Within HSE06, a (311)-oriented surface of Ir (film 10.4 angstroms in thickness) (remark: doubtful: it includes the strain energy of another functional's geometry) is found to have a surface formation energy of 3.28 J/m².
A (10-10)-oriented surface of Cr1 Ge1 (P6/mmm) (film 18.6 angstroms in thickness) was studied in HISS (remark: doubtful: it includes the strain energy of another functional's geometry), where its surface formation energy equals 1.82 J/m².
Within PBEsol, a (0001)-oriented surface of Al3 Rh1 (P63/mmc) (film 3.9 angstroms in thickness) is found to have a surface formation energy of 1.75 J/m².
Within HSE12s, a (100)-oriented surface of Co4 Ir1 Rh2 (C2/m) (film 4.2 angstroms in thickness) (remark: doubtful: it includes the strain energy of another functional's geometry) is found to have a surface formation energy of 1.96 J/m².